DFT results

Compound	Symmetry	Functional	Result
hexagonal GaGeMn6	P-6m2	r²SCAN	reflectance at 450 nm 47 %; reflectance at 550 nm 49 %; reflectance at 633 nm 52 %; reflectance at 650 nm 52 %
tetragonal Ni15Sb4Sn	P4/mmm	r²SCAN	DOS at EF with SOC 0.82 per eV per atom
rhombohedral La(HCO2)3	R3m	r²SCAN	average volume per atom 10.7 A^3/atom
SrHfS3	Pmc21	r²SCAN	E_f -2.04 eV atom⁻¹